Compound  System  Method  Remark  net magnetic moment of the simulation cell (spin only) [μ_B]  max. atomic spin moment m_s [μ_B]
cubic lanthana  point defect Sr_La (site 1 of 2), on 1 of 16 sublattice sites  HSE06  doubtful  0.000  0.000